Task: estimate the HSE06 result for a defect pair of Si-site Zr and Na at an interstitial site in alpha-quartz silicon(IV) oxide (0 charge state, S = 1/2, symmetry close to C1) (remark: this charge is never the stable one).
Answer: net spin on all the Na atoms 0.00 electrons, net spin on all the O atoms 0.28 electrons, net spin on all the Si atoms 0.03 electrons and net spin on all the Zr atoms 0.69 electrons